Calculated properties

With GGA-PBEsol, we obtain for B migration by the vacancy mechanism in 4H-SiC in P63mc (path: the lowest for long-range travel within one plane, on C's site, paired with a vacancy of C, charge -1) (remark: a rival form or path lies close; not checked against measurements) a volume of migration, defined as +∂E$_{m}$/∂p of 1.4 Å3, a slope of migration energy vs. tensile biaxial strain in the (001) plane of -146 meV/%, a minimum strain derivative of the migration barrier over orientations, uniaxial stress along [100] (tensile strain positive) of -172 meV/% and an upper limit over orientations of the slope of hopping barrier versus tensile strain, uniaxial loading along [100] of 164 meV/%.